Calculated properties

## GeMg$_4$S$_2$Se$_3$ (Cm)
PET-OMAD-S (machine-learned potential) results
G$_{VRH}$: 43.14 GPa
Hill-averaged Young's modulus: 106.7 GPa
Γ-point frequency of the computational cell's topmost phonon branch: 263.6 1/cm
ΔE$_{mix}$ vs. I4 Mg$_4$GeS$_5$ and I4 Mg$_4$GeSe$_5$: 8.757 meV atom⁻¹
ν (Hill average): 0.236
polycrystalline longitudinal elastic wave velocity v$_l$: 5.575 km/s

## Bi$_2$O$_8$ScY (P2)
MACE-MPA-0 (machine-learned potential) results
G$_{VRH}$: 49.93 GPa
Hill-averaged Young's modulus: 131.9 GPa
Γ-point frequency of the computational cell's topmost phonon branch: 591.4 1/cm
ΔE$_{mix}$ vs. P2/c YBiO$_4$ and P2/c ScBiO$_4$: 14.44 meV atom⁻¹
ν (Hill average): 0.321
polycrystalline longitudinal elastic wave velocity v$_l$: 5.298 km/s

## Hg$_2$MgMn$_2$Te$_5$ (Imm2)
MACE-MPA-0 (machine-learned potential) results
remark: not the ground state
G$_{VRH}$: 13.48 GPa
Hill-averaged Young's modulus: 36.23 GPa
ν (Hill average): 0.344
polycrystalline longitudinal elastic wave velocity v$_l$: 3.181 km/s
transverse wave speed c$_T$ in a polycrystalline solid: 1.552 km/s
elastic Debye temperature θ$_D$: 159.0 K

## ordered In$_{0.75}$Ga$_{0.25}$P$_{0.25}$Sb$_{0.75}$ (Pm)
SevenNet-l3i5 (machine-learned potential) results
G$_{VRH}$: 16.34 GPa
Hill-averaged Young's modulus: 43.24 GPa
ν (Hill average): 0.323
Vickers hardness H$_V$ from an empirical formula: 2.467 GPa
polycrystalline longitudinal elastic wave velocity v$_l$: 3.466 km/s
transverse wave speed c$_T$ in a polycrystalline solid: 1.771 km/s

## ordered Mg$_{0.25}$Cd$_{0.5}$Hg$_{0.25}$Te (P3m1)
PET-MAD-S 1.6+D3(BJ) (machine-learned potential) results
G$_{VRH}$: 13.09 GPa
Hill-averaged Young's modulus: 35.39 GPa
single-crystal elastic constant C11: 58.48 GPa
single-crystal elastic constant C12: 33.18 GPa
single-crystal elastic constant C13: 26.53 GPa
single-crystal elastic constant C33: 68.08 GPa

## CuInO$_6$Sn$_2$ (R3)
DFT-PBEsol results
G$_{VRH}$: 50.96 GPa
Hill-averaged Young's modulus: 135.3 GPa
single-crystal elastic constant C11: 265.9 GPa
single-crystal elastic constant C12: 136.1 GPa
single-crystal elastic constant C13: 82.05 GPa
single-crystal elastic constant C33: 138.4 GPa

## Br$_2$ClI$_3$KRbZr (P1)
PET-OMat-S (machine-learned potential) results
G$_{VRH}$: 2.24 GPa
Hill-averaged Young's modulus: 5.74 GPa
Γ-point frequency of the computational cell's topmost phonon branch: 284.7 1/cm
ν (Hill average): 0.282
polycrystalline longitudinal elastic wave velocity v$_l$: 1.450 km/s
transverse wave speed c$_T$ in a polycrystalline solid: 0.799 km/s

## Ba2TlNbO6 (Fm-3m)
SevenNet-l3i5 (machine-learned potential) results
G$_{VRH}$: 52.56 GPa
Hill-averaged Young's modulus: 137.2 GPa
single-crystal elastic constant C11: 189.1 GPa
single-crystal elastic constant C12: 81.70 GPa
single-crystal elastic constant C44: 51.83 GPa
ν (Hill average): 0.305

## indium phosphate (Cmmm)
SevenNet-l3i5 (machine-learned potential) results
G$_{VRH}$: 95.92 GPa
Hill-averaged Young's modulus: 246.8 GPa
ν (Hill average): 0.286
polycrystalline longitudinal elastic wave velocity v$_l$: 7.532 km/s
transverse wave speed c$_T$ in a polycrystalline solid: 4.121 km/s
elastic Debye temperature θ$_D$: 629.2 K

## ordered Hg$_{0.4}$Zn$_{0.6}$S$_{0.8}$Se$_{0.2}$ (Imm2)
PET-OMat-S (machine-learned potential) results
G$_{VRH}$: 24.33 GPa
Hill-averaged Young's modulus: 64.05 GPa
ν (Hill average): 0.316
polycrystalline longitudinal elastic wave velocity v$_l$: 3.981 km/s
transverse wave speed c$_T$ in a polycrystalline solid: 2.064 km/s
elastic Debye temperature θ$_D$: 240.5 K

## AgAs$_2$AuCs$_4$ (C2/m)
PET-MAD-S 1.6 (machine-learned potential) results
G$_{VRH}$: 7.71 GPa
Hill-averaged Young's modulus: 20.18 GPa
ν (Hill average): 0.308
polycrystalline longitudinal elastic wave velocity v$_l$: 2.234 km/s
transverse wave speed c$_T$ in a polycrystalline solid: 1.177 km/s
elastic Debye temperature θ$_D$: 117.8 K

## GaOPSe$_2$Te (P1)
SevenNet-l3i5 (machine-learned potential) results
G$_{VRH}$: 9.66 GPa
Hill-averaged Young's modulus: 23.76 GPa
ν (Hill average): 0.230
polycrystalline longitudinal elastic wave velocity v$_l$: 2.610 km/s
transverse wave speed c$_T$ in a polycrystalline solid: 1.546 km/s
elastic Debye temperature θ$_D$: 168.8 K

## Ba2Mg3Al (R-3m)
SevenNet-0 (machine-learned potential) results
G$_{VRH}$: 12.37 GPa
Hill-averaged Young's modulus: 31.92 GPa
single-crystal elastic constant C11: 43.15 GPa
single-crystal elastic constant C12: 18.52 GPa
single-crystal elastic constant C13: 17.00 GPa
single-crystal elastic constant C33: 37.30 GPa

## GeTe$_4$Zn$_2$ (I$\bar{4}$)
DFT-PBEsol results
G$_{VRH}$: 21.27 GPa
Hill-averaged Young's modulus: 53.46 GPa
single-crystal elastic constant C11: 56.67 GPa
single-crystal elastic constant C12: 31.50 GPa
single-crystal elastic constant C13: 25.31 GPa

## CoNi$_2$Pt (P4/mmm)
SevenNet-0 (machine-learned potential) results
G$_{VRH}$: 63.85 GPa
Hill-averaged Young's modulus: 173.9 GPa
single-crystal elastic constant C11: 261.4 GPa
single-crystal elastic constant C12: 194.9 GPa
single-crystal elastic constant C13: 181.4 GPa
single-crystal elastic constant C33: 253.2 GPa

## Mg$_4$PbSeTe$_4$ (I4/mmm)
PET-MAD-S 1.6 (machine-learned potential) results
G$_{VRH}$: 30.16 GPa
Hill-averaged Young's modulus: 74.30 GPa
single-crystal elastic constant C11: 85.34 GPa
single-crystal elastic constant C12: 32.48 GPa
single-crystal elastic constant C13: 22.48 GPa
single-crystal elastic constant C33: 90.22 GPa

## ordered InTe$_{0.5}$S$_{0.5}$ (Pmn2$_1$)
PET-OMAD-S (machine-learned potential) results
G$_{VRH}$: 15.69 GPa
Hill-averaged Young's modulus: 39.64 GPa
ν (Hill average): 0.263
polycrystalline longitudinal elastic wave velocity v$_l$: 2.880 km/s
transverse wave speed c$_T$ in a polycrystalline solid: 1.633 km/s
elastic Debye temperature θ$_D$: 179.2 K

## Al$_2$Bi$_4$SnZn (I$\bar{4}$2m)
PET-OMAD-S (machine-learned potential) results
G$_{VRH}$: 17.79 GPa
Hill-averaged Young's modulus: 46.37 GPa
single-crystal elastic constant C11: 53.87 GPa
single-crystal elastic constant C12: 31.60 GPa
single-crystal elastic constant C13: 31.82 GPa
single-crystal elastic constant C33: 55.18 GPa

## InGa2Al3Sb6 (P3m1)
PET-OMat-S (machine-learned potential) results
G$_{VRH}$: 24.59 GPa
Hill-averaged Young's modulus: 61.95 GPa
single-crystal elastic constant C11: 77.18 GPa
single-crystal elastic constant C12: 28.98 GPa
single-crystal elastic constant C13: 20.54 GPa
single-crystal elastic constant C33: 92.65 GPa

## BaCa$_2$MgO (P4/mmm)
MACE-MPA-0 (machine-learned potential) results
G$_{VRH}$: 16.13 GPa
Hill-averaged Young's modulus: 41.51 GPa
single-crystal elastic constant C11: 42.26 GPa
single-crystal elastic constant C12: 35.50 GPa
single-crystal elastic constant C13: 20.24 GPa
single-crystal elastic constant C33: 54.81 GPa

## Sr2Zn2O2SeTe (P3m1)
PET-OMat-S (machine-learned potential) results
G$_{VRH}$: 23.92 GPa
Hill-averaged Young's modulus: 61.84 GPa
single-crystal elastic constant C11: 92.87 GPa
single-crystal elastic constant C12: 40.68 GPa
single-crystal elastic constant C13: 29.78 GPa
single-crystal elastic constant C33: 69.09 GPa

## MgZn$_2$Zr (P4/mmm)
PET-MAD-S 1.6 (machine-learned potential) results
G$_{VRH}$: 34.67 GPa
Hill-averaged Young's modulus: 90.06 GPa
single-crystal elastic constant C11: 103.3 GPa
single-crystal elastic constant C12: 64.76 GPa
single-crystal elastic constant C13: 62.66 GPa
single-crystal elastic constant C33: 87.70 GPa

## BCdCl$_2$CsO$_3$Zn (R3)
MACE-MPA-0+D3(BJ) (machine-learned potential) results
G$_{VRH}$: 11.55 GPa
Hill-averaged Young's modulus: 30.96 GPa
Γ-point frequency of the computational cell's topmost phonon branch: 1199 1/cm
ν (Hill average): 0.340
polycrystalline longitudinal elastic wave velocity v$_l$: 3.797 km/s
transverse wave speed c$_T$ in a polycrystalline solid: 1.869 km/s

## ZrTi3Ag4In4 (P-43m)
SG4 results
G$_{VRH}$: 36.09 GPa
Hill-averaged Young's modulus: 96.67 GPa
Γ-point frequency of the computational cell's topmost phonon branch: 219.2 1/cm
ΔE$_{mix}$ vs. F$\bar{4}$3m ZrAgIn and F$\bar{4}$3m TiAgIn: 7.413 meV atom⁻¹
ν (Hill average): 0.339
polycrystalline longitudinal elastic wave velocity v$_l$: 4.452 km/s

## AlAuTi (P$\bar{6}$m2)
EAM (force field) results
remark: doubtful: it relaxed to a cell whose proportions differ from the given one's by over 8%
G$_{VRH}$: 22.94 GPa
Hill-averaged Young's modulus: 63.97 GPa
ΔE relative to F$\bar{4}$3m: -341.7 meV atom⁻¹
ν (Hill average): 0.394
polycrystalline longitudinal elastic wave velocity v$_l$: 3.962 km/s
transverse wave speed c$_T$ in a polycrystalline solid: 1.656 km/s

## Mo$_2$TaW (C2/m)
SevenNet-0 (machine-learned potential) results
G$_{VRH}$: 46.38 GPa
Hill-averaged Young's modulus: 131.4 GPa
ν (Hill average): 0.416
polycrystalline longitudinal elastic wave velocity v$_l$: 4.809 km/s
transverse wave speed c$_T$ in a polycrystalline solid: 1.822 km/s
elastic Debye temperature θ$_D$: 241.6 K

## Ba2PbSnSe3S (Pm)
DFT-PBEsol results
G$_{VRH}$: 20.47 GPa
Hill-averaged Young's modulus: 52.79 GPa
ν (Hill average): 0.289
polycrystalline longitudinal elastic wave velocity v$_l$: 3.426 km/s
transverse wave speed c$_T$ in a polycrystalline solid: 1.865 km/s

## AlRu$_4$Sn$_3$ (Im$\bar{3}$m)
PET-OMAD-S (machine-learned potential) results
G$_{VRH}$: 90.21 GPa
Hill-averaged Young's modulus: 233.5 GPa
Γ-point frequency of the computational cell's topmost phonon branch: 249.8 1/cm
ΔE$_{mix}$ vs. Pm$\bar{3}$m RuAl and Pm$\bar{3}$m RuSn: -14.59 meV atom⁻¹
ν (Hill average): 0.294
polycrystalline longitudinal elastic wave velocity v$_l$: 5.409 km/s

## Al6PAs4Sb (Pmm2)
DFT-PBEsol results
G$_{VRH}$: 37.81 GPa
Hill-averaged Young's modulus: 96.27 GPa
ν (Hill average): 0.273
Vickers hardness H$_V$ from an empirical formula: 5.709 GPa
polycrystalline longitudinal elastic wave velocity v$_l$: 5.782 km/s

## Hg$_6$S$_2$SeTe$_3$ (Cm)
DFT-PBEsol results
G$_{VRH}$: 13.36 GPa
Hill-averaged Young's modulus: 36.59 GPa
ν (Hill average): 0.369
polycrystalline longitudinal elastic wave velocity v$_l$: 2.858 km/s
transverse wave speed c$_T$ in a polycrystalline solid: 1.302 km/s
elastic Debye temperature θ$_D$: 140.1 K

## BrCa$_4$HN$_2$ (R$\bar{3}$m)
DFT-PBEsol results
G$_{VRH}$: 39.89 GPa
Hill-averaged Young's modulus: 97.23 GPa
single-crystal elastic constant C11: 134.2 GPa
single-crystal elastic constant C12: 36.89 GPa
single-crystal elastic constant C13: 25.23 GPa

## Al$_2$BGa$_2$Sb$_5$ (R3m)
PET-OMat-S (machine-learned potential) results
G$_{VRH}$: 29.83 GPa
Hill-averaged Young's modulus: 75.14 GPa
single-crystal elastic constant C11: 92.17 GPa
single-crystal elastic constant C12: 31.64 GPa
single-crystal elastic constant C13: 28.20 GPa
single-crystal elastic constant C33: 108.5 GPa